DFT results

Within PBE0-D3(BJ)/SMD//B3LYP-D4, the aqueous etch step in which H2O, aided by ethylenediamine (en), breaks the Si-O bond of the SiO$_2$ model cluster SiF$_3$-OSi(OH)$_3$ (3 further explicit waters, etchant at 1 mol/L, associative path) (remark: this method missed its lab check) is found to have a Gibbs energy of the third intermediate relative to the separated reactants (adduct, 25 °C) of -48.7 kJ/mol, a Gibbs energy of the fourth transition state relative to the separated reactants (Si-O breaks and H transfer, 25 °C) of -18.7 kJ/mol and a Gibbs energy of the product complex relative to the separated reactants (25 °C) of -58.3 kJ/mol.